At the DFT (r2SCAN) level, Zn5Sn3VN9 (space group P2_1) shows a mass per unit volume of 6.21 g cm⁻³, a signed distance to the hull of all other phases (positive above) of 10 meV atom⁻¹ and a cohesion energy of 3.85 eV/atom.